First-principles data

According to HISS, the (110) face of CsAuSe$_3$ [C2/c, monoclinic] (slab thickness = 11.0 Å) has a theoretical band gap of 2.68 eV. According to HSE12s, Sc$_2$S$_2$Se [Immm, orthorhombic] has a theoretical band gap of 2.24 eV.